Relaxed structures from a DFT study of a free-standing 1.12 nm thick (101) film of CuAl2 (I4/mcm); 18 atomic layers, both faces Al-terminated and cut 0.34 Å above the next Cu layer, with 4.3 F atoms/nm² adsorbed in an ordered layer on the top face

They can include metastable forms, forms that only their symmetry keeps from distorting, and reference structures, such as a clean host or a free molecule. Many lattices were held, and may come from another functional.

A film (12 Al, 6 Cu and 1 F atoms), relaxed in PBEsol:
19
Lattice="4.8699 0 0 1.1798 4.7248 0 0 0 25" pbc="T T F"
Al 4.109 1.818 7.563
Cu 1.664 1.491 7.834
Al 1.673 3.996 8.168
Al 4.156 4.634 9.341
Cu 2.92 2.448 9.753
Al 0.503 1.802 10.073
Al 1.695 4.096 11.23
Cu 4.13 3.413 11.595
Al 2.87 1.201 11.922
Al 0.518 1.806 13.114
Cu 5.333 4.323 13.45
Al 2.877 3.676 13.794
Al 2.86 1.246 14.856
Cu 0.425 0.562 15.336
Al 5.256 3.084 15.675
Al 2.922 3.695 16.809
Cu 1.742 1.537 17.085
Al 4.019 0.948 17.452
F 4.787 0.729 18.938

A film (12 Al, 6 Cu and 1 F atoms), relaxed in PBEsol:
19
Lattice="4.8699 0 0 1.1798 4.7248 0 0 0 25" pbc="T T F"
Al 4.245 1.759 7.538
Cu 1.798 1.429 7.808
Al 1.807 3.934 8.147
Al 4.289 4.572 9.318
Cu 3.057 2.384 9.728
Al 0.639 1.737 10.048
Al 1.838 4.028 11.207
Cu 4.274 3.345 11.572
Al 3.016 1.134 11.897
Al 0.665 1.731 13.087
Cu 5.48 4.25 13.429
Al 3.027 3.601 13.77
Al 3.014 1.177 14.832
Cu 0.584 0.474 15.308
Al 5.423 2.986 15.648
Al 3.084 3.583 16.776
Cu 1.901 1.43 17.077
Al 4.16 0.754 17.413
F 5.011 0.62 18.869

A film (12 Al, 6 Cu and 1 F atoms), relaxed in PBEsol:
19
Lattice="4.8699 0 0 1.1798 4.7248 0 0 0 25" pbc="T T F"
Al 4.316 1.705 7.527
Cu 1.854 1.415 7.797
Al 1.847 3.925 8.149
Al 4.342 4.558 9.317
Cu 3.113 2.375 9.691
Al 0.689 1.719 10.039
Al 1.879 4.006 11.209
Cu 4.314 3.332 11.555
Al 3.066 1.121 11.886
Al 0.703 1.718 13.057
Cu 5.499 4.253 13.437
Al 3.076 3.567 13.746
Al 3.091 1.15 14.934
Cu 0.679 0.504 15.29
Al 0.817 2.965 15.564
F 4.501 3.35 17.11
Cu 1.967 1.476 17.238
Al 2.713 3.825 17.282
Al 4.357 1.114 17.505

A film (12 Al, 6 Cu and 1 F atoms), relaxed in PBEsol:
19
Lattice="4.8699 0 0 1.1798 4.7248 0 0 0 25" pbc="T T F"
Al 4.21 1.805 7.574
Cu 1.764 1.48 7.844
Al 1.773 3.985 8.185
Al 4.255 4.621 9.355
Cu 3.024 2.434 9.765
Al 0.606 1.788 10.082
Al 1.806 4.078 11.243
Cu 4.241 3.394 11.61
Al 2.986 1.182 11.933
Al 0.634 1.779 13.121
Cu 5.451 4.298 13.465
Al 2.997 3.649 13.806
Al 2.984 1.224 14.87
Cu 0.558 0.529 15.345
Al 5.401 3.044 15.685
Al 3.062 3.643 16.803
Cu 1.872 1.487 17.121
Al 4.145 0.886 17.445
F 5.025 0.805 18.892

A film (12 Al, 6 Cu and 1 F atoms), relaxed in r2SCAN:
19
Lattice="4.8699 0 0 1.1798 4.7248 0 0 0 25" pbc="T T F"
Al 4.207 1.725 7.573
Cu 1.767 1.493 7.836
Al 1.775 3.994 8.222
Al 4.241 4.639 9.379
Cu 3.036 2.442 9.761
Al 0.612 1.804 10.069
Al 1.814 4.081 11.246
Cu 4.246 3.396 11.614
Al 2.986 1.189 11.938
Al 0.633 1.781 13.125
Cu 5.454 4.301 13.463
Al 2.999 3.651 13.807
Al 2.978 1.22 14.876
Cu 0.553 0.526 15.349
Al 5.417 3.035 15.673
Al 3.069 3.627 16.767
Cu 1.864 1.481 17.135
Al 4.133 0.902 17.438
F 5.011 0.823 18.874

A film (12 Al, 6 Cu and 1 F atoms), relaxed in PBEsol:
19
Lattice="4.8699 0 0 1.1798 4.7248 0 0 0 25" pbc="T T F"
Al 4.286 1.73 7.492
Cu 1.84 1.43 7.764
Al 1.851 3.931 8.111
Al 4.33 4.58 9.283
Cu 3.106 2.39 9.682
Al 0.688 1.75 10.002
Al 1.886 4.045 11.158
Cu 4.324 3.367 11.522
Al 3.06 1.158 11.856
Al 0.707 1.782 13.062
Cu 5.526 4.29 13.39
Al 3.066 3.665 13.718
Al 3.067 1.237 14.746
Cu 0.632 0.546 15.282
Al 5.349 3.062 15.634
Cu 2.017 1.601 16.966
Al 2.928 3.826 17.091
Al 4.18 0.659 17.365
F 1.589 4.606 18.545

A film (12 Al, 6 Cu and 1 F atoms), relaxed in r2SCAN:
19
Lattice="4.8699 0 0 1.1798 4.7248 0 0 0 25" pbc="T T F"
Al 4.279 1.659 7.489
Cu 1.838 1.455 7.758
Al 1.849 3.956 8.152
Al 4.316 4.61 9.303
Cu 3.115 2.413 9.674
Al 0.689 1.777 9.986
Al 1.897 4.055 11.161
Cu 4.331 3.376 11.522
Al 3.064 1.173 11.858
Al 0.706 1.784 13.06
Cu 5.535 4.295 13.387
Al 3.071 3.674 13.711
Al 3.073 1.243 14.739
Cu 0.633 0.54 15.292
Al 5.363 3.043 15.616
Cu 2.035 1.595 16.964
Al 2.911 3.822 17.11
Al 4.145 0.576 17.351
F 1.582 4.611 18.537
